As2In3N (P3m1), S atom occupying a N lattice site (SN), substitution level 1/4 / r²SCAN (remark: doubtful) / substitution energy E_sub -2.9 eV
alpha-silicon nitride, O atom occupying a N lattice site (ON) (site 3 of 4), substitution level 1/16 / WC (remark: doubtful: it includes the strain energy of another functional's geometry) / substitution energy E_sub 1.2 eV
CsCaCl3 (Cmmm), Bi substituting for Ca, under -1.5% of biaxial strain in the (110) plane (on the ordered crystal's own axes), 1 in 6 / r²SCAN (remark: doubtful: it includes the strain energy of another functional's geometry) / substitution energy E_sub 6.7 eV
FeMnNi5Pt (Immm), Cu atom occupying a Pt lattice site (CuPt), substitution level 1/4 / MACE-MPA-0 (machine-learned potential) / substitution energy E_sub 0.7 eV
Hg2STe (R3m), P atom occupying a S lattice site (PS), substitution level 1/7 / GGA-PBEsol / substitution energy E_sub 0.7 eV
Sc2GaN3 (P-3m1), In substituting for Sc, 1 in 8 / MACE-MPA-0 (machine-learned potential) / substitution energy E_sub 4.6 eV
Cr3Si-type triniobium aluminide, Sn atom occupying an Al lattice site (SnAl), substitution level 1/8 / PET-MAD-S 1.6 (machine-learned potential) / substitution energy E_sub 0.0 eV
Ge2N4Si (I-42d), O atom occupying a N lattice site (ON), substitution level 1/16 / GGA-PBE / substitution energy E_sub -0.7 eV
Hg6Si2O7 (C2/m), Bi substituting for Si, 1 in 4 / GGA-PBEsol (remark: doubtful) / substitution energy E_sub 7.1 eV
AuInTe2 (P3m1), Cd atom occupying an In lattice site (CdIn), substitution level 1/9 / PET-OMAD-S (machine-learned potential) / substitution energy E_sub -0.3 eV
Se4TaW, vanadium atom occupying a Ta lattice site in a sheet, substitution level 1/6 / MACE-MPA-0 (machine-learned potential) / substitution energy E_sub 0.5 eV
Cd3Hg3Se2Te4 (P1), Cl atom occupying a Se lattice site (ClSe) (site 1 of 2), substitution level 1/4 / DFT-LDA (remark: doubtful: it includes the strain energy of another functional's geometry) / substitution energy E_sub 0.1 eV